hexagonal NbCuB (P6̄2m) by HSE06 (remark: doubtful: it includes the strain energy of another functional's geometry) -> enthalpy of formation -0.2 eV/atom
MgNi2B2 (I4/mmm) by r2SCAN -> basal-plane ρe-ph at 300 K 16.60 uOhm cm, phonon-limited resistivity along the c axis at 300 K 12.94 uOhm cm, e-ph coupling constant 0.442, electronic mean free path at T = 300 K 5.972 nm
K2Li2TiSe4 (C222), +1.5% shear strain between [100] and [001] by B3LYP -> calculated bandgap 3.1 eV
monoclinic PtNiSe₄ (C2/m) by r2SCAN+D3(BJ) -> DOS within ~0.2 eV of EF 0.364 states/eV per atom
tetragonal In₂Al₂P₃As (P4̄m2) by mTASK -> calculated minimum direct energy gap 2.256 eV
RbMgH2F (P4/mmm) by r2SCAN+D3(BJ) -> mean atomic volume 13 Å³/atom
CoPS (P213) by r2SCAN -> maximum zone-centre vibrational frequency of the computational cell 485.8 cm⁻¹
orthorhombic FeSbAs (Pmn2₁) by PBEsol+DMFT -> long-time d-shell moment in the paramagnet (maximum over sites) 0.577 μB, maximum short-time (τ = 0) d-shell moment 1.738 μB, quasiparticle mass enhancement factor m*/mb 1.727
monoclinic Sn₂GeSe₃ (Cm) by PBEsol -> mean atomic volume 25 Å³/atom
Ti2RhN (R-3m) by r2SCAN -> intrinsic resistivity at 300 K 37 uOhm cm
monoclinic BaSrLa₂Se₆ (Cm) by optB88-vdW -> calculated bandgap 2.4 eV
Na4Be4AsP3 (I4mm) by r2SCAN-L -> direction-averaged hole mass mh (harmonic mean) 0.389 mₑ, ΔE_mix vs. P4/nmm NaBeP and P4/nmm NaBeAs 1.975 meV atom⁻¹
BaLaCd2Zn2 (P-3m1) by HSE06 -> DOS within ~0.2 eV of EF 0.767 states/eV per atom
hexagonal ScNb₃Zr₂ (P6̄2m) by PBEsol -> mean atomic volume 20 Å³/atom
Tl2ThSnS4 (P2/m) by r2SCAN+SOC -> enthalpy of formation -1.1 eV/atom
Ga5AsSb4 (Imm2) by PBEsol -> mean atomic volume 27 Å³/atom